DFT results

Cd$_{2}$ZnS$_{3}$ (cadmium zinc sulfide) (space group P3m1) was studied in PBE, where its theoretical band-gap energy equals 1.2 eV.